DFT results

surface reaction cyclo[CCHCHCHCHCH](ads) → cyclo[CCCHCHCHCH](ads) + H(ads) on Rh(100) by harmonic transition-state theory on RPBE//rev-vdW-DF2 => lg(k_fwd/s⁻¹) at 200 °C 10.3, lg(k_fwd/s⁻¹) at 300 °C 10.8, lg(k_fwd/s⁻¹) at 400 °C 11.2, 300 °C reverse rate constant per site at unit coverages, log10(k/s⁻¹) 7.9
formation of Al(CH3CH(CH2)CH3)F* and F* from Al(CH3CH(CH2)CH3)F2* on the NiAl(100) surface terminated by aluminum by harmonic transition-state theory on r2SCAN+rVV10//rev-vdW-DF2 (remark: the same calculation in rev-vdW-DF2 missed its lab check on barriers) => lg(k_fwd/s⁻¹) at 200 °C 7.5, lg(k_fwd/s⁻¹) at 300 °C 8.5, lg(k_fwd/s⁻¹) at 400 °C 9.2, 300 °C reverse rate constant per site at unit coverages, log10(k/s⁻¹) 9.0, log10 of the reactive sticking coefficient at 300 °C 0.0
CH3CH2OH(ads) → CH2CH2OH(ads) + H(ads) on Ir(111) at a Cl precoverage of 7.8 nm⁻², surface cell area 1.03 nm² by harmonic transition-state theory on optB88-vdW//rev-vdW-DF2 (remark: the same calculation in rev-vdW-DF2 missed its lab check on clean surfaces' barriers; the layer rearranges into a higher form than its reference, and a lower one may exist; the barrier may be too high, as the path starts above the reactants' lowest state; the search may have missed a lower arrangement of the layer) => lg(k_fwd/s⁻¹) at 200 °C -3.4, lg(k_fwd/s⁻¹) at 300 °C -0.9, lg(k_fwd/s⁻¹) at 400 °C 1.0, 300 °C reverse rate constant per site at unit coverages, log10(k/s⁻¹) 8.6
reaction SiN(CH2CH(CH3)(O))(CH3)2* → dmap* + Si* on Ni(111), dmap: 1-dimethylamino-2-propoxide by harmonic transition-state theory on rev-vdW-DF2 (remark: this method missed its lab check on barriers) => lg(k_fwd/s⁻¹) at 200 °C 10.6, lg(k_fwd/s⁻¹) at 300 °C 11.1, lg(k_fwd/s⁻¹) at 400 °C 11.4, 300 °C reverse rate constant per site at unit coverages, log10(k/s⁻¹) 8.1
reaction MoCp(CO)2(NO)* → MoCp(CO)2* + NO* on Mo(321) precovered with 10.8 O per nm², surface cell area 1.67 nm² by harmonic transition-state theory on r2SCAN+rVV10//rev-vdW-DF2 (remark: the same calculation in rev-vdW-DF2 missed its lab check on clean surfaces' barriers; may be too fast, as any rise to the separated fragments isn't counted) => lg(k_fwd/s⁻¹) at 200 °C 5.7, lg(k_fwd/s⁻¹) at 300 °C 7.0, lg(k_fwd/s⁻¹) at 400 °C 7.9, log10 γ (reaction probability per gas-phase collision with the surface, no blocking by the layer, 300 °C) 0.0
the reaction SiCl2F2* → SiCl2F* + F* on Si-terminated HfSi(210) (axes b < c < a) by harmonic transition-state theory on optB88-vdW//rev-vdW-DF2 (remark: the same calculation in rev-vdW-DF2 missed its lab check on barriers; DFT didn't follow the whole path) => lg(k_fwd/s⁻¹) at 200 °C 8.6, lg(k_fwd/s⁻¹) at 300 °C 9.2, lg(k_fwd/s⁻¹) at 400 °C 9.7, 300 °C reverse rate constant per site at unit coverages, log10(k/s⁻¹) -6.0, log10 of the reactive sticking coefficient at 300 °C -1.9
reaction RuCp(CO)2* → Ru(CO)2* + (Cp)* on Ru(10-15) by harmonic transition-state theory on rev-vdW-DF2 (remark: this method missed its lab check on barriers; an adsorbate's ring lies on the surface, and has nearly left its metal) => lg(k_fwd/s⁻¹) at 200 °C 8.5, lg(k_fwd/s⁻¹) at 300 °C 9.2, lg(k_fwd/s⁻¹) at 400 °C 9.7
dissociation of adsorbed HF into adsorbed F and H on Si-terminated NbSi2(10-12) precovered with 16.3 F per nm², surface cell area 1.53 nm² by harmonic transition-state theory on optB88-vdW//rev-vdW-DF2 (remark: the same calculation in rev-vdW-DF2 missed its lab check on clean surfaces' barriers; the surface itself rearranges; the layer has a lower arrangement that the search missed; the barrier may be too high, as the path starts above the reactants' lowest state; the layer rearranges into a higher form than its reference, and a lower one may exist; may include a further rebuilding of the surface) => lg(k_fwd/s⁻¹) at 200 °C -0.9, lg(k_fwd/s⁻¹) at 300 °C 1.3, lg(k_fwd/s⁻¹) at 400 °C 2.8
*CH2CH → *C2H2 + *H on the Al/Ru-terminated RuAl(110) facet by harmonic transition-state theory on optB88-vdW//rev-vdW-DF2 (remark: the same calculation in rev-vdW-DF2 missed its lab check on barriers; the saddle is mainly another motion than the bond's breaking) => lg(k_fwd/s⁻¹) at 200 °C 8.2, lg(k_fwd/s⁻¹) at 300 °C 9.0, lg(k_fwd/s⁻¹) at 400 °C 9.6, 300 °C reverse rate constant per site at unit coverages, log10(k/s⁻¹) 2.1
the reaction cyclo[CCHCHCHCHCH]* → cyclo[CCCHCHCHCH]* + H* on Si/Ti-terminated Ti5Si3(0001) by harmonic transition-state theory on optB88-vdW//rev-vdW-DF2 (remark: the same calculation in rev-vdW-DF2 missed its lab check on barriers; the program warned about an electronic state) => lg(k_fwd/s⁻¹) at 200 °C 7.6, lg(k_fwd/s⁻¹) at 300 °C 8.6, lg(k_fwd/s⁻¹) at 400 °C 9.3, 300 °C reverse rate constant per site at unit coverages, log10(k/s⁻¹) -6.4
reaction AlH(iPr-amd)* → Al(iPr-amd)* + H* on Al-terminated Ni2Al3(10-11), iPr-amd: N,N'-diisopropylacetamidinate by harmonic transition-state theory on optB88-vdW//rev-vdW-DF2 (remark: the same calculation in rev-vdW-DF2 missed its lab check on barriers) => lg(k_fwd/s⁻¹) at 200 °C 6.7, lg(k_fwd/s⁻¹) at 300 °C 8.4, lg(k_fwd/s⁻¹) at 400 °C 9.6, 300 °C reverse rate constant per site at unit coverages, log10(k/s⁻¹) 10.7
reaction Co(tmeda)Cl2* → Co(CH3N(CH3)CH2CHN(CH3)CH3)Cl2* + H* on Si-terminated CoSi2(111) precovered with 8.1 Cl per nm², 1.49 nm² cell, tmeda: tetramethylethylenediamine by harmonic transition-state theory on RPBE//rev-vdW-DF2 (remark: the surface itself rearranges; the barrier may be far too high, as the path may not begin at the reactant's lowest pose; may be too fast, as any rise to the separated fragments isn't counted) => lg(k_fwd/s⁻¹) at 200 °C -21.2, lg(k_fwd/s⁻¹) at 300 °C -15.2, lg(k_fwd/s⁻¹) at 400 °C -11.0
the reaction Cu(hfac)2* + H* → Cu(hfac)* + Hhfac* on Al-terminated θ-CuAl2(001) precovered with 10.9 H per nm², 1.83 nm² cell, Hhfac: hexafluoroacetylacetone (enol), hfac: hexafluoroacetylacetonate by harmonic transition-state theory on r2SCAN+rVV10//rev-vdW-DF2 (remark: the same calculation in rev-vdW-DF2 missed its lab check on clean surfaces' barriers; the surface itself rearranges; the layer rearranges into a higher form than its reference, and a lower one may exist; it may split as it lands; only an estimate, as no saddle converged; may be too fast, as any rise to the separated fragments isn't counted) => lg(kf/s⁻¹) at 200 °C, site-normalised, unit coverages 6.8, lg(kf/s⁻¹) at 300 °C, site-normalised, unit coverages 7.9, lg(kf/s⁻¹) at 400 °C, site-normalised, unit coverages 8.6
reaction Sc(N(CH3)2)3* → Sc(N(CH3)2)2* + N(CH3)2* on Al/Sc-terminated Al3Sc(111) precovered with 15.3 Al per nm², surface cell area 2.03 nm² by harmonic transition-state theory on r2SCAN+rVV10//rev-vdW-DF2 (remark: the same calculation in rev-vdW-DF2 missed its lab check on clean surfaces' barriers; the surface itself rearranges; an adsorbed state may be short-lived; only an estimate, as no saddle converged; may be too fast, as any rise to the separated fragments isn't counted) => lg(k_fwd/s⁻¹) at 200 °C -0.8, lg(k_fwd/s⁻¹) at 300 °C 1.5, lg(k_fwd/s⁻¹) at 400 °C 3.2
N(CH3)2* → CH3NCH2* + H* on Si-terminated TaSi2(10-12) with 11.8 Si/nm² preadsorbed, surface cell area 1.53 nm² by harmonic transition-state theory on optB88-vdW//rev-vdW-DF2 (remark: the same calculation in rev-vdW-DF2 missed its lab check on clean surfaces' barriers) => lg(k_fwd/s⁻¹) at 200 °C -0.9, lg(k_fwd/s⁻¹) at 300 °C 1.4, lg(k_fwd/s⁻¹) at 400 °C 3.1, 300 °C reverse rate constant per site at unit coverages, log10(k/s⁻¹) -0.6
the reaction cyclo[C(CH3)(NCH3)N(CH3)SiH2]* → SiH2C(CH3)(NCH3)2* on Ni/Si-terminated NiSi(010) (axes b < a < c) by harmonic transition-state theory on optB88-vdW//rev-vdW-DF2 (remark: the same calculation in rev-vdW-DF2 missed its lab check on barriers; a bond is so stretched that an adsorbate may be little more than its pieces; the barrier may be far too high, as the path may not begin at the reactant's lowest pose; only an estimate, as no saddle converged) => lg(k_fwd/s⁻¹) at 200 °C 10.0, lg(k_fwd/s⁻¹) at 300 °C 10.6, lg(k_fwd/s⁻¹) at 400 °C 11.0
the reaction SiH3CH3* → SiH2CH3* + H* on Si-terminated Mo3Si(110) precovered with 7.4 CH3 per nm², 1.35 nm² cell by harmonic transition-state theory on optB88-vdW//rev-vdW-DF2 (remark: the same calculation in rev-vdW-DF2 missed its lab check on clean surfaces' barriers; the layer rearranges into a higher form than its reference, and a lower one may exist; the layer has a lower arrangement that the search missed) => lg(k_fwd/s⁻¹) at 200 °C 10.8, lg(k_fwd/s⁻¹) at 300 °C 11.2, lg(k_fwd/s⁻¹) at 400 °C 11.5
the reaction SiHCl3* → SiCl3* + H* on Si-terminated PtSi(011) (axes b < a < c) precovered with 3.8 PF3 per nm², 1.58 nm² cell by harmonic transition-state theory on optB88-vdW//rev-vdW-DF2 (remark: the same calculation in rev-vdW-DF2 missed its lab check on clean surfaces' barriers; the layer has a lower arrangement that the search missed; may be too fast, as any rise to the separated fragments isn't counted) => lg(k_fwd/s⁻¹) at 200 °C 7.4, lg(k_fwd/s⁻¹) at 300 °C 8.2, lg(k_fwd/s⁻¹) at 400 °C 8.8, log10 γ (reaction probability per gas-phase collision with the surface, no blocking by the layer, 300 °C) -2.4
Ta(HCl)NCl4* → TaNCl4* + HCl* on TaN(10-11) (ε phase, N-term.) by harmonic transition-state theory on r2SCAN+rVV10//rev-vdW-DF2 (remark: the same calculation in rev-vdW-DF2 missed its lab check on barriers; no saddle, as the path falls straight to the products; a reactant or product has no intact minimum; further bonds break past the saddle) => lg(k_fwd/s⁻¹) at 200 °C 10.2, lg(k_fwd/s⁻¹) at 300 °C 10.7, lg(k_fwd/s⁻¹) at 400 °C 11.1
reaction Ni(CO)4* → Ni(CO)3* + CO* on Ni-terminated δ-Ni2Si(100) (axes b < a < c) precovered with 7.6 H per nm², surface cell area 1.05 nm² by harmonic transition-state theory on optB88-vdW//rev-vdW-DF2 (remark: the same calculation in rev-vdW-DF2 missed its lab check on clean surfaces' barriers; the layer rearranges into a higher form than its reference, and a lower one may exist; an adsorbed state may be short-lived; it may split as it lands; the barrier may be too high, as the path starts above the reactants' lowest state; may be too fast, as any rise to the separated fragments isn't counted) => lg(k_fwd/s⁻¹) at 200 °C 6.5, lg(k_fwd/s⁻¹) at 300 °C 7.5, lg(k_fwd/s⁻¹) at 400 °C 8.2
the reaction Ni(CH2CHCH2)2* → Ni(CH2CHCH2)(CH2CHCH)* + H* on Si-terminated NiSi2(111) precovered with 7.8 H per nm², 1.15 nm² cell by harmonic transition-state theory on RPBE//rev-vdW-DF2 (remark: the layer rearranges into a higher form than its reference, and a lower one may exist; the barrier may be too high, as the path starts above the reactants' lowest state; may be too fast, as any rise to the separated fragments isn't counted) => lg(k_fwd/s⁻¹) at 200 °C -5.0, lg(k_fwd/s⁻¹) at 300 °C -1.9, lg(k_fwd/s⁻¹) at 400 °C 0.3
Si2H6* → SiH3SiH2* + H* on Cl-precovered, Si-terminated tetragonal MoSi2(112) (8.1 Cl/nm²), surface cell area 1.24 nm² by harmonic transition-state theory on r2SCAN+rVV10//rev-vdW-DF2 (remark: the same calculation in rev-vdW-DF2 missed its lab check on clean surfaces' barriers; the surface itself rearranges; the layer has a lower arrangement that the search missed; the saddle has no imaginary mode on a rigid slab; the layer rearranges into a higher form than its reference, and a lower one may exist; may include a further rebuilding of the surface) => lg(k_fwd/s⁻¹) at 200 °C 2.9, lg(k_fwd/s⁻¹) at 300 °C 4.3, lg(k_fwd/s⁻¹) at 400 °C 5.3
scission of surface-bound SiH3CH3 into surface-bound CH3 and SiH3 on W(110) by harmonic transition-state theory on r2SCAN+rVV10//rev-vdW-DF2 (remark: the same calculation in rev-vdW-DF2 missed its lab check on barriers; it probably has a faster way to split) => lg(k_fwd/s⁻¹) at 200 °C 0.7, lg(k_fwd/s⁻¹) at 300 °C 2.8, lg(k_fwd/s⁻¹) at 400 °C 4.3, 300 °C reverse rate constant per site at unit coverages, log10(k/s⁻¹) 2.7, log10 of the reactive sticking coefficient at 300 °C 0.0
reaction SiHCl3* → SiHCl2* + Cl* on Ru/Si-terminated CsCl-type RuSi(110) with 2.1 trimethylenemethane (tmm) per nm² preadsorbed, 0.97 nm² cell, tmm: trimethylenemethane by harmonic transition-state theory on optB88-vdW//rev-vdW-DF2 (remark: the same calculation in rev-vdW-DF2 missed its lab check on clean surfaces' barriers; it may split as it lands) => lg(k_fwd/s⁻¹) at 200 °C 4.4, lg(k_fwd/s⁻¹) at 300 °C 5.7, lg(k_fwd/s⁻¹) at 400 °C 6.6
the reaction Pt(cyclo[CH2CH2CHCHCH2CHCHCH])* → Pt* + cyclo[CH2CH2CHCHCH2CHCHCH]* on Pt(111) by harmonic transition-state theory on r2SCAN+rVV10//rev-vdW-DF2 (remark: the same calculation in rev-vdW-DF2 missed its lab check on barriers; the saddle has no imaginary mode on a rigid slab; the barrier may be too low, as DFT didn't follow the whole path; the barrier may be far too high, as the path may not begin at the reactant's lowest pose; DFT didn't follow the whole path) => lg(k_fwd/s⁻¹) at 200 °C -0.6, lg(k_fwd/s⁻¹) at 300 °C 1.7, lg(k_fwd/s⁻¹) at 400 °C 3.4, 300 °C reverse rate constant per site at unit coverages, log10(k/s⁻¹) 5.1
reaction TiCpCl3* → Ti(cyclo[CCHCHCHCH])Cl3* + H* on Al-terminated Al3Ti(110) precovered with 5.0 C2H5 per nm², surface cell area 1.4 nm² by harmonic transition-state theory on optB88-vdW//rev-vdW-DF2 (remark: the same calculation in rev-vdW-DF2 missed its lab check on clean surfaces' barriers; the layer rearranges into a higher form than its reference, and a lower one may exist; may be too fast, as any rise to the separated fragments isn't counted) => lg(k_fwd/s⁻¹) at 200 °C -12.1, lg(k_fwd/s⁻¹) at 300 °C -7.8, lg(k_fwd/s⁻¹) at 400 °C -4.8, log10 γ (reaction probability per gas-phase collision with the surface, no blocking by the layer, 300 °C) -19.8
the reaction SiH2I2* → SiH2I* + I* on Si-terminated C54-TiSi2(111) precovered with 10.3 CH3 per nm², 1.36 nm² cell by harmonic transition-state theory on rev-vdW-DF2 (remark: this method missed its lab check on clean surfaces' barriers; the surface itself rearranges; the layer rearranges into a lower form than its reference; the layer has a lower arrangement that the search missed; counts from the reactant's rearranged layer; may include a further rebuilding of the surface; the barrier may be too low, as DFT didn't follow the whole path) => lg(k_fwd/s⁻¹) at 200 °C -4.6, lg(k_fwd/s⁻¹) at 300 °C -1.4, lg(k_fwd/s⁻¹) at 400 °C 0.9